monoclinic HgZn₃S₂Se₂ (Pm), +3% uniaxial strain parallel to [100] by PBEsol => ΔE vs. the undeformed cell 6.164 meV per atom, stress along the uniaxial loading direction (positive for tension) 2.988 GPa
CdZn2SeTe2 (P2), -1.2% uniaxial strain along [010] by LDA => ΔE vs. the undeformed cell 0.733 meV per atom, stress along the uniaxial loading direction (positive for tension) -0.789 GPa
Ta2Si (I4/mcm), +2.4% uniaxial strain along [100] by MACE-MPA-0 (machine-learned potential) => ΔE vs. the undeformed cell 7.575 meV per atom, stress along the uniaxial loading direction (positive for tension) 6.316 GPa
monoclinic RbK₂NaBr₄ (P2/m), ε_biax = +3% in the (001) plane, all other strains zero by r²SCAN+D3(BJ)-ATM => ΔE vs. the undeformed cell 6.850 meV per atom, avg. in-plane stress (+ = tension) 0.994 GPa